Computed values

PBEsol ΔSCF on r2SCAN+rVV10 geometries predicts that a surface Zn atom (bonded to 3 O, and to O of the adsorbate; level with the adsorbate-free surface's top heavy atom) beside reacted acetic acid (split into C2H3O2 (on Zn) and H (on O)) on bare wurtzite ZnO(10-10) surface (surface coverage 0.75 nm⁻²) (remark: other products may be lower) has a binding energy offset of the zinc 2p3/2 photoemission peak from the substrate's own peak of 0.58 eV.